First-principles data

orthorhombic palladium monosilicide in Pnma, Si-rich by 0.2 at.% by PBEsol + transition-state theory with r2SCAN vibrations (remark: the same calculation in r2SCAN missed its lab check on diffusion in compounds; a lower path may exist) => Arrhenius activation energy at 300 °C of the net-transport (not tracer) diffusivity of Pd (along b) 1.51 eV, log10 of the net-transport (not tracer) diffusivity of Pd in cm²/s at 100 °C (along b) -25.2, log10 of the net-transport (not tracer) diffusivity of Pd in cm²/s at 300 °C (along b) -18.6, log10 of the net-transport (not tracer) diffusivity of Pd in cm²/s at 400 °C (along b) -16.5
hexagonal palladium silicide in P-62m, Si-rich by 0.2 at.% by r2SCAN + transition-state theory with r2SCAN vibrations (remark: this method missed its lab check on diffusion in compounds; the crystal distorts easily, so it may depend on the cell; a lower path may exist) => Arrhenius activation energy at 300 °C of the net-transport (not tracer) diffusivity of Pd (along c) 1.43 eV, activation volume of the net-transport (not tracer) diffusivity of Pd (along c) 0.79 atomic volumes
PdAl in P213, stoichiometric crystal by r2SCAN + transition-state theory with r2SCAN vibrations (remark: this method missed its lab check on diffusion in compounds) => Arrhenius activation energy at 300 °C of the net-transport (not tracer) diffusivity of Pd 3.64 eV, log10 of the net-transport (not tracer) diffusivity of Pd in cm²/s at 100 °C -49.2, log10 of the net-transport (not tracer) diffusivity of Pd in cm²/s at 300 °C -32.1, log10 of the net-transport (not tracer) diffusivity of Pd in cm²/s at 400 °C -27.3, prefactor of the net-transport (not tracer) diffusivity of Pd 0.8 cm²/s, activation volume of the net-transport (not tracer) diffusivity of Pd 1.12 atomic volumes